Computed values

Q: What does r2SCAN+U fit to orders give for Cl4CrNa2 (space group P2_1/c, No. 14)?
A: The magnon bandwidth from energy mapping is 2 meV, the paramagnetic Curie temperature θ_p by total-energy mapping of magnetic orders is -4 K, the spin-wave velocity (total-energy mapping) is 0.6 km s⁻¹ and the mean-field T_N from exchange constants fitted to magnetic orderings is 10 K.

Q: What does r2SCAN+U fit to orders give for BaNi2F6 (space group Fm-3m)?
A: The magnon bandwidth from energy mapping is 72 meV, the paramagnetic Curie temperature θ_p by total-energy mapping of magnetic orders is -299 K, the spin-wave velocity (total-energy mapping) is 25.1 km s⁻¹ and the mean-field T_N from exchange constants fitted to magnetic orderings is 279 K.